Computed values

Formula; Space group; System; Method; Remark; Surface energy [J/m2]
SrAgCu (11-20); #187; 8.9 Å film; PBEsol; -; 0.88
Mn2Co4Ga2C (101); #139; 12.6 Å film; PET-OMat-S (machine-learned potential); -; 1.78
Ta5W4Cu (110); #123; 6.8 Å film; r2SCAN; -; 2.98
Ag3Zn3Ga2 (010); #12; 5.1 Å film; r2SCAN; -; 0.86
Ca5Pd4Ag (110); #123; 9.9 Å film; r²SCAN+D3(BJ)-ATM; doubtful: it includes the strain energy of another functional's geometry; 0.90
SrSn2Te3; P-3m1; (11-20) surface, 6.8 Å film; HSE06; -; 0.47
Pd5Au4Ag2 (100); #2; 9.5 Å film; EAM (force field); -; 1.55
MgZn3SSe3 (11-20); #156; 7.9 Å film; PET-MAD-S 1.6 (machine-learned potential); -; 0.40
KTlCl4; I41/a; (001) surface, 15.1 Å film; HSE06; -; 0.06
Ta6RhPt5 (001); #71; 17.8 Å film; PET-OMat-S (machine-learned potential); -; 2.45
Y5RhPd4 (110); #123; 9.8 Å film; HSE06; doubtful: it includes the strain energy of another functional's geometry; 1.08
Pd6Ag2B; Fm-3m; (111) surface, 4.6 Å film; HSE06; doubtful: it includes the strain energy of another functional's geometry; 1.15